Simulation summary

gaseous AlClF2 by ωB97X-D3(BJ) => dipole moment 0.44 D
SnS-structured monolayer GeSe, at +4% biaxial strain, relaxed from a polar start by DFT (r2SCAN) (remark: not checked against measurements) => lattice constant along the armchair direction 4.943 Å, in-plane lattice constant along zigzag 3.903 Å, distance between the top and bottom atomic planes 2.60 Å, off-centre shift of the cations in the armchair direction 0.772 Å, in-plane component of the 2D polarization 488 pC/m, cation effective charge over the full polar displacement 3.8 e
bare Ru(0001), C atom (in CH3N; bonded to 3 H and N) of the adsorbed product of the step NMe2* → NMe* + CH3* (earlier: NMe2 is adsorbed alone), coverage 0.99 per nm² by RPBE ΔSCF on r²SCAN+rVV10 geometries (remark: not checked against measurements; the product may have lower forms) => core-level C 1s binding-energy shift (relative to C bonded to 3 H and N in gaseous HNMe2, after adding the adsorbate-free surface's work function) -1.31 eV
a-InGaZnO4 (cooling rate 3 K/ps), Ga atom (neighbours O at 1.89, 1.90, 2.00 and 2.13 Å; H at 1.64 Å; nearest metal Zn at 2.87 Å; 1.64 Å from the defect) at interstitial H (charge -1; as H on metal; nearest metals Ga at 1.6 Å, Zn at 1.8 Å, Zn at 2.5 Å, Ga at 2.6 Å and Zn at 2.7 Å) by HSE06 on r²SCAN geometries (remark: such values missed their lab check; a learned potential made the glass; usually not the lowest form at this charge) => ⁷¹Ga quadrupolar coupling constant C_Q -9.6 MHz, quadrupolar asymmetry parameter ηQ 0.53
BuSH adsorbed on hydroxylated anatase TiO2(001), with 4.7 terminal OH per nm², coverage 0.78 per nm², intact by HSE06-D3//r²SCAN+rVV10 (remark: not checked against measurements; the real surface's reconstruction is left out) => binding energy to the surface (negative if bound) -0.90 eV
an O vacancy in amorphous In-Ga-Zn oxide (In:Ga:Zn = 2:3:1), 174-atom sample no. 1 by HSE06 + transition-state theory with r²SCAN prefactors (remark: a learned potential made the glass; not checked against measurements) => defect diffusivity at 100 °C in charge state +2, as log10(D in cm²/s) -23.7, defect diffusivity at 200 °C in charge state +2, as log10(D in cm²/s) -18.9, defect diffusivity at 300 °C in charge state +2, as log10(D in cm²/s) -15.7, defect diffusivity at 400 °C in charge state +2, as log10(D in cm²/s) -13.6
amorphous gallium zinc oxide with an atomic Ga:Zn ratio of 1:2, Zn atom (with a share of the trapped electrons; neighbours O at 1.96 and 2.01 Å; nearest metal Zn at 2.45 Å; 1.54 Å from the defect) at an O vacancy holding one H (charge -1; as H on metal; the missing O was bonded to 1 Ga and 3 Zn; nearest metals Zn at 1.5 Å, Zn at 1.6 Å, Zn at 1.8 Å, Zn at 2.0 Å and Zn at 3.3 Å) by DFT (r2SCAN) (remark: such values missed their lab check; a learned potential made the glass; metals trap two of the electrons, and in HSE06 such forms are almost never as stable as charge +1) => C_Q(⁶⁷Zn) 43.8 MHz, quadrupolar asymmetry parameter ηQ 0.28
Me2S2 adsorbed on bare Cu(111), coverage 1.14 per nm², intact by vdW-DF2 (remark: at best metastable, as a reacted form is lower in r2SCAN+rVV10) => closest bonding distance of adsorbate S to surface Cu 2.61 Å
Ta3N5 (space group Cmcm), interstitial Mo by hybrid DFT (HSE06) (remark: a lower state may be missing; less sure for a partly filled d or f shell; a charge may not be stable; this method missed its lab check) => (+5/+4) CTL above the VBM 0.74 eV, (+5/+4) CTL below the CBM 1.53 eV, (+2/+1) CTL above the VBM 1.84 eV, (+2/+1) CTL below the CBM 0.43 eV, (+1/0) CTL above the VBM 1.99 eV, (+1/0) CTL below the CBM 0.28 eV
amorphous Al2O3 surface with an OH density of 7.2 nm⁻², MoCl5 adsorbed on a full inhibitor layer of phenol (bound by phenol + OH* → C6H5O* + H2O; 3.6 per nm²), 1.11 nm² cell by rev-vdW-DF2//r²SCAN+rVV10 (remark: not checked against measurements; one patch of a glass that a learned potential made; the slab has a lower form) => molecular adsorption energy (negative if bound) -0.62 eV
fcc Ca by DFT (PBEsol) (remark: not checked against measurements) => squared intraband plasma frequency in energy units, ħ²ω_p² 17.0 eV²
m-HfO2, hydrogen in an interstitial position paired with nitrogen in an interstitial position, net spin 1 μB at charge -1 and 0 μB at charge -2, in a metastable form at charge -2 by HISS (remark: one charge is never the lowest (negative U); the same atoms are lower as another defect; such values missed their lab check) => PL FWHM (0 K, electron capture, initial charge -1) 0.62 eV
2×1-reconstructed Si(001), otherwise H-terminated, reaction BCl3(g) → BCl2* + Cl* (dissociative adsorption) at neighbouring atoms of two dimers in one row (bare Si and bare Si), 2.36 nm² cell by rev-vdW-DF2//r²SCAN+rVV10 (remark: not checked against measurements) => E(product) − E(separated reactants) -2.55 eV
Al(CH3)3 adsorbed on Mo(110) already carrying 3.6 CH3 adsorbates per square nanometre, 1.12 nm² cell by rev-vdW-DF2 (remark: this method missed its lab check on clean surfaces) => ΔE_ads (negative for stable adsorption) -1.47 eV
anatase TiO2 with 2 Sc for Ti and 1 Mo for Ti in 16 formula units, lowest arrangement found, stress-free, space group P-4m2, the ideal anatase cell's axes a ≤ b by DFT (LDA) (remark: the same calculation in PBEsol on the r2SCAN+rVV10 structure missed its lab check) => optical dielectric constant along the a axis 6.57, high-frequency dielectric constant along b 6.57, optical permittivity ε∞ along c 5.99
scission of surface-bound Al(CH2CHCH2)(CH3) into surface-bound Al(CH2CHCH2) and CH3 on the Al/Ni termination of NiAl(110) by harmonic transition-state theory on optB88-vdW//rev-vdW-DF2 (remark: the same calculation in rev-vdW-DF2 missed its lab check on barriers) => lg(k_fwd/s⁻¹) at 200 °C 5.4, lg(k_fwd/s⁻¹) at 300 °C 6.7, lg(k_fwd/s⁻¹) at 400 °C 7.6, log10(k_rev/s⁻¹) at 300 °C, per site at unit coverages 12.1
α-cristobalite SiO2(101) with 4.9 single silanols per nm², C atom (bonded to 3 H and Al; C-Al 1.99 Å; one of 2 alike) of intact adsorbed AlMe3, coverage 0.61 per nm² by r²SCAN ΔSCF on r²SCAN+rVV10 geometries (remark: its lab check passed, but had no case like this) => binding energy Eb of the carbon 1s level with respect to the vacuum level of the surface without adsorbates (calibrated to one measured line) 288.54 eV
Si dangling bond (backed by one Ge, one O and one Si) near the interface of HfO2/SiO2 on Si0.5Ge0.5(001) strained to Si, 0.7 Å into the Si0.5Ge0.5 from interface 1, the upper (001) face of Si0.5Ge0.5 against SiO2, total charge 0, reaction: Si• + H2O → Si-OH + H by HISS (remark: one path at one site in one model; the molecule starts bonded to another atom; the released atom ends up bonded, not free; not checked against measurements) => EIS relative to neutral DB + H2O(g) -1.59 eV
otherwise H-saturated 2×1 Si0.25Ge0.75(001) surface, band of the symmetric Si-H stretch of SiH3 bonded to Si (2 modes per cell) at the reacting site after the step Si2H6(g) → SiH3* + SiH3* (at the two atoms of one dimer (bare Si and bare Si)), 2.5 nm² cell by r²SCAN+rVV10 (remark: the product may have lower forms) => intensity-weighted centroid of the harmonic frequencies 2194 cm⁻¹, anharmonic frequency (Morse estimate) 2117 cm⁻¹, harmonic band position after H → D exchange 1561 cm⁻¹
amorphous Ta2O5 surface with an OH density of 4.7 nm⁻², reaction HfCp(OMe)3 → HfC8H14O3(H)* (in which the surface's O-H bond parts, with what it took from the surface in brackets; HfCp(OMe)3 = (cyclopentadienyl)trimethoxohafnium), 1.27 nm² cell, gas at 10 Pa by transition-state theory on HSE06-D3(BJ)//r²SCAN+rVV10 (remark: r2SCAN+rVV10 missed its lab check on sticking probabilities; from a constrained structure, not a true saddle; includes a rearrangement of the surface; one patch of a glass that a learned potential made; the product can fall back, so it assumes a further step that takes 1 s; the slab has a lower form; with estimated vibrations) => log10 of the site-normalised net rate (s⁻¹) at 150 °C, parallel reactions not considered 3.1, log10 of the site-normalised net rate (s⁻¹) at 250 °C, parallel reactions not considered 2.6, log10 of the site-normalised net rate (s⁻¹) at 350 °C, parallel reactions not considered -0.2, log10 of the site-normalised net rate (s⁻¹) at 450 °C, parallel reactions not considered -2.9
loss of one Cl atom from adsorbed SiCl3CH2CHCH2 to the surface, forming SiCl2CH2CHCH2* and Cl*, on Si-terminated NiSi2(111) by optB88-vdW//rev-vdW-DF2 (remark: not checked against measurements) => reaction energy with each species adsorbed separately -0.86 eV
cubic SrTiO3 (space group Pm-3m), Ru on Sr's site by DD-RSH-CAM => minimum Ru–O interatomic distance in charge state +1 1.90 Å, Ru off-site displacement, q = +1 1.04 Å, minimum Ru–O interatomic distance in charge state 0 1.98 Å, Ru off-site displacement, q = 0 1.08 Å, minimum Ru–O interatomic distance in charge state -1 2.04 Å, Ru off-site displacement, q = -1 1.57 Å
adsorption system of H2O on hydroxylated Y2O3(111) (bixbyite), 3.1 bridging OH nm^-2, coverage 0.52 per nm², intact by rev-vdW-DF2//r²SCAN+rVV10 (remark: not checked against measurements; at best metastable, as a reacted form is lower in r2SCAN+rVV10; a bond of the surface opens) => binding energy to the surface (negative if bound) -0.98 eV
AlN, arsenic substitutional on aluminum, charge +2, no free-carrier scattering, 1e20 defects/cm³ by r²SCAN + T-matrix and Boltzmann transport (remark: this method missed its lab check on dopants that give free carriers; the defect's scattering is probably a little low) => mean defect-induced phonon scattering rate at 2 THz 0.46 ns⁻¹, mean defect-induced phonon scattering rate at 3 THz 2.8 ns⁻¹, mean defect-induced phonon scattering rate at 4 THz 11 ns⁻¹, mean defect-induced phonon scattering rate at 6 THz 99 ns⁻¹, mean defect-induced phonon scattering rate at 8 THz 83 ns⁻¹, mean defect-induced phonon scattering rate at 12 THz 81 ns⁻¹